Computed values

Within DFT-r2SCAN, Pt₆BBi₂ (C2/m) is found to have an orbital-resolved DOS at E_F for Pt 5d (eV⁻¹ per Pt atom) of 0.36, an orbital-resolved DOS at E_F for B 2p (eV⁻¹ per B atom) of 0.20, an orbital-resolved DOS at E_F for Bi 6s (eV⁻¹ per Bi atom) of 0.065 and an orbital-resolved DOS at E_F for Bi 6p (eV⁻¹ per Bi atom) of 0.39.
Ni₅Al (P6̄2m) was studied in DFT-r2SCAN, where its orbital-resolved DOS at E_F for Ni 3d (eV⁻¹ per Ni atom) equals 1.11 and its orbital-resolved DOS at E_F for Al 3p (eV⁻¹ per Al atom) equals 0.24.
MgTi₅ (Cm) was studied in DFT-r2SCAN, where its orbital-resolved DOS at E_F for Ti 3d (eV⁻¹ per Ti atom) equals 0.92.
Within DFT-r2SCAN, ScNi₂Al₃ (P6/mmm) is found to have an orbital-resolved DOS at E_F for Sc 3d (eV⁻¹ per Sc atom) of 0.75, an orbital-resolved DOS at E_F for Ni 3d (eV⁻¹ per Ni atom) of 0.31 and an orbital-resolved DOS at E_F for Al 3p (eV⁻¹ per Al atom) of 0.21.